interstitial S in the Pt(111) subsurface, 2.1 S atoms/nm², lowest-energy site 2.15–4.3 Å below the surface by rev-vdW-DF2 (remark: in this small cell a structure with slid planes lies lower) -> vibrational frequency of S in the fixed host (lowest of three modes) 344 cm⁻¹, vibrational frequency of S in the fixed host (middle of three modes) 344 cm⁻¹, vibrational frequency of S in the fixed host (highest of three modes) 404 cm⁻¹